amorphous SiO2 with a surface Si-CH3 density of 4.1 nm⁻², C atom (in a molecule with no bond to the surface; bonded to H, 2 C and Hf; one of 5 alike) of intact adsorbed HfCp(NMe2)3, adsorbate coverage of 0.69 per nm² by r²SCAN ΔSCF on r²SCAN+rVV10 geometries (remark: its lab check passed, but had no case like this; one small patch, and a learned potential made the glass) -> C 1s XPS binding energy referred to the vacuum level of the surface before adsorption and calibrated to a single measured peak 289.17 eV
hydroxylated α-Al2O3(0001) termination with 15.3 μ-OH/nm², C atom (in a molecule with no bond to the surface; bonded to 2 H, O and C) of intact adsorbed EtOH, adsorbate coverage of 0.73 per nm² by HSE06 ΔSCF on r²SCAN+rVV10 geometries -> C 1s XPS binding energy referred to the vacuum level of the surface before adsorption and calibrated to a single measured peak 291.25 eV
amorphous HfO2 surface with OH at an areal density of 6.7 nm⁻², C atom (bonded to H, C and N; one of 2 alike) of intact adsorbed 1,3-dimethylimidazol-2-ylidene, adsorbate coverage of 0.84 per nm² by PBEsol ΔSCF on r²SCAN+rVV10 geometries (remark: its lab check passed, but had no case like this; one small patch, and a learned potential made the glass) -> C 1s XPS binding energy referred to the vacuum level of the surface before adsorption and calibrated to a single measured peak 290.74 eV
pristine Mo(110), C atom (bonded to 3 H and C) of intact adsorbed HexSH, adsorbate coverage of 0.89 per nm² by RPBE ΔSCF on r²SCAN+rVV10 geometries (remark: its lab check passed, but had no case like this; at best metastable, as a reacted form is lower; the hole is probably overscreened in this small cell) -> C 1s XPS peak position on a Fermi-referenced binding-energy scale calibrated with one measured line 285.02 eV
bare C54-phase TiSi2(001), C atom (bonded to 3 H and S) of intact adsorbed MeSH, adsorbate coverage of 0.64 per nm² by r²SCAN ΔSCF on r²SCAN+rVV10 geometries (remark: its lab check passed, but had no case like this; the thin slab distorts; the surface is metastable, as it has a lower form) -> C 1s XPS peak position on a Fermi-referenced binding-energy scale calibrated with one measured line 285.69 eV
p(2×2) asymmetric-dimer reconstruction of clean Si(100), C atom (bonded to H and 2 C; one of 4 alike) of intact adsorbed MgCp2, adsorbate coverage of 0.85 per nm² by HSE06 ΔSCF on r²SCAN+rVV10 geometries (remark: its lab check passed, but had no case like this; partly dissociated, with a bond stretched by over 18%; less sure, as electrons probably drifted into a level that the hole pulls down) -> C 1s XPS binding energy referred to the vacuum level of the surface before adsorption and calibrated to a single measured peak 289.45 eV
amorphous InGaZnO4 with 6.9 OH per nm², C atom (bonded to 3 H and Si; one of 3 alike) of intact adsorbed SiMe3Cl, coverage 0.86 per nm² by HSE06 ΔSCF on r²SCAN+rVV10 geometries (remark: its lab check passed, but had no case like this; one small patch, and a learned potential made the glass; the surface is metastable, as it has a lower form; partly dissociated, with a bond stretched by over 18%; at best metastable, as a reacted form is lower) -> C 1s XPS binding energy referred to the vacuum level of the surface before adsorption and calibrated to a single measured peak 288.81 eV
pristine Ru(0001), C atom (in C10H10ClHf; bonded to H, 2 C and Hf, and to Ru of the surface; one of 2 alike) of reacted HfCp2Cl2 (split into C10H10ClHf (on Ru) and Cl (on Ru)), adsorbate coverage of 0.99 per nm² by r²SCAN ΔSCF on r²SCAN+rVV10 geometries (remark: its lab check passed, but had no case like this; other products may be lower) -> C 1s XPS peak position on a Fermi-referenced binding-energy scale calibrated with one measured line 284.60 eV
pristine Ir(111), C atom (bonded to H, 2 C and Pt, and to Ir of the surface) of intact adsorbed Pt(MeCp)Me3, adsorbate coverage of 0.98 per nm² by PBEsol ΔSCF on r²SCAN+rVV10 geometries (remark: its lab check passed, but had no case like this) -> C 1s XPS peak position on a Fermi-referenced binding-energy scale calibrated with one measured line 284.37 eV
pristine Al(111), C atom (bonded to 2 C and O) of intact adsorbed acetylacetone (enol), adsorbate coverage of 0.91 per nm² by PBEsol ΔSCF on r²SCAN+rVV10 geometries (remark: its lab check passed, but had no case like this) -> C 1s XPS peak position on a Fermi-referenced binding-energy scale calibrated with one measured line 285.76 eV